Simulation summary

| Compound | System | Theory | Remark | Quadrupole coupling C_Q of ⁷¹Ga [MHz] |
|---|---|---|---|---|
| amorphous Ga-Zn-O with Ga:Zn = 1:2 | Ga atom (bonded to 4 O at 1.80 to 1.87 Å) (the 2nd highest in coupling of 3 such), quenched structure 2, no defects | HSE06 on r2SCAN geometries | such values missed their lab check; a learned potential made the glass | -9.8 |